First-principles data

We ran MS2 on In3PAsSb(11-20) surface (P3m1, #156) (film 4.3 angstroms in thickness) and found that its valence band maximum below the vacuum level is 5.18 eV.

We ran PET-OMat-S (machine-learned potential) on Ta2AsP (Pc) and found that its cell volume per atom is 16.7 Å³ per atom.

When MgZn5O6 (Cm, #8) is calculated with DFT (PBE), the theoretical largest eigenvalue gap in the neighborhood of the Fermi level is 1.340 eV and the theoretical energy of the lowest unoccupied state relative to the highest occupied state is 1.340 eV.

When arsenic substituting for silicon (As_Si) in Zr3Cu4Si2 (P31m, #157) (substituted fraction x = 1/6) is calculated with DFT (PBE), the lattice constant a is 6.397 Å, the c-axis length is 3.997 Å, the mean dopant–neighbour distance over the 3 closest atoms is 2.532 Å and the lattice volume change on a per-atom basis is 0.403 %.

We ran DFT (PBEsol) on Fe2CoPd(110) surface (P4/mmm, #123) (film 5.7 angstroms in thickness) and found that its magnetic moment per atom is 1.98 μ_B/atom.

We ran PW91 on Ga2BP3 (Pm, #6) and found that its hole effective mass (harmonic mean over directions) is 0.239 mₑ.

When a freestanding sheet of BiSbSTe2 (R3m, #160) (number of layers: 3) is calculated with r2SCAN+D3(BJ) (remark: doubtful: so small a gap may close between the k-points), the theoretical band gap E_g is 0.05 eV.

When Ba2CuO3 (Immm, #71) is calculated with DFT (PBEsol), the formation enthalpy is -2.03 eV/atom.